DFT results

Compound, Symmetry, Method, Result
Lu2MgS4, Pnma, HSE06 hybrid DFT, energy of formation -2.04 eV per atom
MoReCl7, P1, r²SCAN+U, energy of formation -0.96 eV per atom
Na2Te7, R-3, r²SCAN+rVV10, net moment 0.00 μB per atom
RbSb2O3I, R3m, r²SCAN+rVV10, net moment 0.00 μB per atom
CdMnS2, P3m1, r2SCAN meta-GGA, volume 23.5 Å³ per atom
K4Na2TeO6, P21/c, r2SCAN meta-GGA, electronic permittivity by r2SCAN 2.84
AuTe2Cl, Cmcm, HSE06 hybrid DFT, computed band gap 0.27 eV
KAlH2, Cmcm, HSE06 hybrid DFT, volume 19.6 Å³ per atom